amorphous InGaZnO4 of low density (5.53 g/cm³), In atom (bonded to 5 O; 3.53 Å from the defect) at interstitial H (charge -1; as a hydroxyl; nearest metals In at 2.6 Å, Ga at 2.6 Å, Ga at 3.1 Å, In at 3.3 Å and Ga at 3.4 Å)
functional: DFT (r2SCAN)
remark: not checked against measurements; a learned potential made the glass; metals trap two of the electrons, and in HSE06 such forms are almost never as stable as charge +1; without the cell's charged background, about 0.2 eV higher per unit of positive charge; with the core hole its sign may differ
initial-state contribution to the In 1s binding energy shift from the average over In atoms in the defect-free film: 0.06 eV
initial-state indium 1s core-electron binding energy minus that of the same atom without the defect: 0.17 eV